r²SCAN predicts that the V_{Cu}–Na_{Cu} center in cuprite (Cu2O) (charge -1) (remark: such values missed their lab check, which had only other elements) has an initial-state Cu 2p core-level binding-energy shift relative to the perfect crystal, averaged over 4 atoms 2.8 Å from the defect center of -0.49 eV, an initial-state Cu 2p core-level binding-energy shift relative to the perfect crystal, averaged over 4 atoms 3.3 Å from the defect center of -0.55 eV and an initial-state Cu 2p core-level binding-energy shift relative to the perfect crystal, averaged over 4 atoms 3.9 Å from the defect center of -0.46 eV.